1. Hf1 Pt1 S4 (space group P-3m1), -2% biaxial strain in the (0001) plane: HSE06+D3 (remark: without LO-TO splitting) maximum zone-center phonon frequency (no LO-TO splitting) 357 cm-1
2. Al2 B1 P3 (space group P3m1), +3% uniaxial strain along [0001], other dimensions held: DFT (r2SCAN) average nearest-neighbor distance 2.194 angstrom, minimum distance from B to its nearest neighbors 2.005 angstrom, d$_{max}$ from B to its first coordination shell 2.207 angstrom